Calculated properties

1. AlAs (F-43m), cleavage on the (111) plane, cut between atomic planes 2.46 Å apart, with Al outermost on one side and As on the other: r²SCAN traction (at a rigid opening of 0.15 Å) 9.77 GPa, traction (at a rigid opening of 0.3 Å) 15.1 GPa, traction (at a rigid opening of 0.45 Å) 17.6 GPa, traction (at a rigid opening of 0.6 Å) 18.5 GPa, traction (at a rigid opening of 0.65 Å) 18.6 GPa, traction (at a rigid opening of 0.8 Å) 18.2 GPa
2. FePd (P4/mmm), brittle cleavage parallel to the (001) crystallographic plane, Strukturbericht L1_0, initial layer spacing d = 1.86 Å across the cut, half-crystals ending in Fe and Pd respectively: GGA-PBEsol traction (at a rigid opening of 1.4 Å) 17.7 GPa, traction (at a rigid opening of 1.9 Å) 9.77 GPa, traction (at a rigid opening of 2.6 Å) 3.67 GPa, traction (at a rigid opening of 3.6 Å) 0.64 GPa
3. Al₂O₃ (R-3c), cleavage fracture along a (01-12) sheet of H_i defects, corundum-type structure, 2.05 H per nm² or 1 per 2 primitive cells of the plane, neutral cell, cut between atomic planes 1.35 Å apart, with O outermost on both sides: r²SCAN traction (at a rigid opening of 0.25 Å) 36.2 GPa, traction (at a rigid opening of 0.4 Å) 40.0 GPa, traction (at a rigid opening of 0.45 Å) 39.8 GPa, traction (at a rigid opening of 0.65 Å) 35.2 GPa, traction (at a rigid opening of 0.9 Å) 26.5 GPa, traction (at a rigid opening of 1.4 Å) 12.7 GPa
4. GaInO₄Zn (R3m), brittle cleavage parallel to the (0001) crystallographic plane, ordered-cation R3m structure, cleavage between layers spaced 1.96 Å, terminations O and mixed Ga/O: r²SCAN traction (at a rigid opening of 0.15 Å) 18.4 GPa, traction (at a rigid opening of 0.3 Å) 26.2 GPa, traction (at a rigid opening of 0.45 Å) 28.5 GPa, traction (at a rigid opening of 0.5 Å) 28.9 GPa, traction (at a rigid opening of 0.6 Å) 28.2 GPa, traction (at a rigid opening of 0.8 Å) 24.9 GPa
5. Ti (P6₃/mmc), brittle cleavage parallel to the (11-20) crystallographic plane, bulk interplanar distance at the cut d = 1.47 Å: r²SCAN (remark: in r2SCAN the structure is unstable, or nearly so, even before it's strained; r2SCAN probably overstates the clean faces' magnetism) traction (at a rigid opening of 0.15 Å) 9.79 GPa, traction (at a rigid opening of 0.3 Å) 15.5 GPa, traction (at a rigid opening of 0.65 Å) 20.9 GPa, traction (at a rigid opening of 0.8 Å) 19.1 GPa, traction (at a rigid opening of 1.05 Å) 18.7 GPa, traction (at a rigid opening of 1.4 Å) 15.9 GPa
6. GaNi (Pm-3m), brittle cleavage parallel to the (100) crystallographic plane, cleavage between adjacent Ga and Ni planes spaced 1.44 Å apart: r²SCAN (remark: r2SCAN probably overstates the clean faces' magnetism) traction (at a rigid opening of 0.15 Å) 11.7 GPa, traction (at a rigid opening of 0.3 Å) 18.3 GPa, traction (at a rigid opening of 0.45 Å) 22.3 GPa, traction (at a rigid opening of 0.6 Å) 24.0 GPa, traction (at a rigid opening of 0.65 Å) 24.1 GPa, traction (at a rigid opening of 0.8 Å) 23.6 GPa
7. Si (Fd-3m), cleavage fracture along a (111) sheet of Fe_i defects, 1.95 Fe atoms/nm² (1 per 4 primitive surface cells), charge-neutral supercell, cleaved between atomic layers 2.36 Å apart: r²SCAN traction (at a rigid opening of 2.2 Å) 3.10 GPa
8. Cu (Fm-3m), cleavage through a sheet of Sn on Cu sites in the (111) plane, 18.09 Sn per nm² or 1 per primitive cell of the plane, neutral cell, cut between atomic planes 2.06 Å apart: r²SCAN traction (at a rigid opening of 2.2 Å) 2.25 GPa